First-principles data

r2SCAN predicts that PbCd2TiO6 [R3] has a cell volume per atom of 12.9 Å³/atom.
r2SCAN predicts that Zn5As2S10 [No. 21] has a D_calc of 3.60 g/cm3, an energy relative to competing phases of 103 meV atom⁻¹ and an atomisation energy per atom of 3.03 eV atom⁻¹.